Simulation summary

Au2 In4 Sc5 (No. 55) by r2SCAN meta-GGA => minimum scandium–gold bond distance d_min 2.78 Å, minimum gold–indium bond distance d_min 2.91 Å, minimum scandium–indium bond distance d_min 3.08 Å
Ca2 Li2 O13 Si5 (No. 2) by r2SCAN meta-GGA => minimum silicon–oxygen bond distance d_min 1.59 Å, minimum lithium–oxygen bond distance d_min 1.82 Å, minimum calcium–oxygen bond distance d_min 2.26 Å
Ni4 Pt1 Zn3 (No. 51) by r2SCAN meta-GGA => minimum nickel–zinc bond distance d_min 2.47 Å, minimum nickel–platinum bond distance d_min 2.56 Å
Y2MgIn (P4/mmm) by r2SCAN meta-GGA => minimum yttrium–indium bond distance d_min 3.26 Å, minimum yttrium–magnesium bond distance d_min 3.26 Å
Au2 Ba1 S4 Si1 (No. 23) by r²SCAN+rVV10 => minimum silicon–sulfur bond distance d_min 2.15 Å, minimum gold–sulfur bond distance d_min 2.34 Å, minimum barium–sulfur bond distance d_min 3.25 Å
Cd2 Mg1 Sc1 (No. 225) by r2SCAN meta-GGA => minimum magnesium–cadmium bond distance d_min 3.01 Å, minimum scandium–cadmium bond distance d_min 3.01 Å
Cd1 Mg2 Sb2 (No. 156) by r²SCAN+rVV10 => minimum magnesium–antimony bond distance d_min 2.85 Å, minimum cadmium–antimony bond distance d_min 2.86 Å
C7 Mn2 Y5 (No. 65) by r2SCAN meta-GGA => first-neighbor distance r(C–C) 1.34 Å, minimum manganese–carbon bond distance d_min 2.05 Å, minimum yttrium–carbon bond distance d_min 2.30 Å
CaGa2S4 (P21/c) by r2SCAN meta-GGA => minimum gallium–sulfur bond distance d_min 2.23 Å, minimum calcium–sulfur bond distance d_min 2.84 Å
Ba2 In1 Sn1 (No. 11) by r2SCAN meta-GGA => minimum indium–tin bond distance d_min 3.02 Å, minimum barium–tin bond distance d_min 3.65 Å
As2 Ba3 Sb4 Sr3 (No. 189) by r²SCAN+rVV10 => first-neighbor distance r(As–As) 2.61 Å, first-neighbor distance r(Sb–Sb) 2.86 Å, minimum barium–arsenic bond distance d_min 3.29 Å, minimum strontium–arsenic bond distance d_min 3.35 Å
Gd1 Os2 Si2 (No. 139) by r2SCAN meta-GGA => minimum osmium–silicon bond distance d_min 2.39 Å, minimum gadolinium–osmium bond distance d_min 3.20 Å
VCr2Si6 (C222) by r2SCAN meta-GGA => minimum chromium–silicon bond distance d_min 2.44 Å, first-neighbor distance r(Si–Si) 2.44 Å, minimum vanadium–silicon bond distance d_min 2.47 Å
BaAg2In (P63/mmc) by r2SCAN meta-GGA => minimum silver–indium bond distance d_min 2.84 Å, minimum barium–silver bond distance d_min 3.35 Å
B3 Mo3 Ru1 (No. 63) by r2SCAN meta-GGA => first-neighbor distance r(B–B) 1.83 Å, minimum ruthenium–boron bond distance d_min 2.18 Å, minimum molybdenum–boron bond distance d_min 2.29 Å
Mg1 Si1 Zn1 (No. 62) by r2SCAN meta-GGA => minimum zinc–silicon bond distance d_min 2.49 Å, minimum magnesium–silicon bond distance d_min 2.69 Å
Sr2Au3Ga4Si (P-4m2) by r2SCAN meta-GGA => minimum gold–gallium bond distance d_min 2.57 Å, minimum gallium–silicon bond distance d_min 2.62 Å, minimum strontium–gallium bond distance d_min 3.36 Å
Al1 Sc2 Zn3 (No. 194) by r2SCAN meta-GGA => first-neighbor distance r(Zn–Zn) 2.53 Å, minimum zinc–aluminum bond distance d_min 2.63 Å, minimum scandium–zinc bond distance d_min 3.01 Å
Ag1 La1 Ni4 (No. 216) by r2SCAN meta-GGA => first-neighbor distance r(Ni–Ni) 2.48 Å, minimum nickel–silver bond distance d_min 2.93 Å, minimum lanthanum–nickel bond distance d_min 2.94 Å
Sr4PdIn (C2/c) by r2SCAN meta-GGA => minimum strontium–palladium bond distance d_min 3.19 Å, minimum strontium–indium bond distance d_min 3.45 Å
Mn8 Sc3 Zr1 (No. 1) by r2SCAN meta-GGA => first-neighbor distance r(Mn–Mn) 2.55 Å, minimum zirconium–manganese bond distance d_min 2.96 Å, minimum scandium–manganese bond distance d_min 2.97 Å
Tl3NpO6 (Fm-3m) by r2SCAN meta-GGA => minimum neptunium–oxygen bond distance d_min 2.01 Å, minimum thallium–oxygen bond distance d_min 2.28 Å
Br1 I1 Li5 N1 (No. 44) by r2SCAN meta-GGA => minimum lithium–nitrogen bond distance d_min 1.90 Å, minimum lithium–bromine bond distance d_min 2.77 Å, minimum lithium–iodine bond distance d_min 2.80 Å
Ga5 Ni1 Rh4 (No. 123) by r2SCAN meta-GGA => minimum nickel–gallium bond distance d_min 2.51 Å, minimum rhodium–gallium bond distance d_min 2.59 Å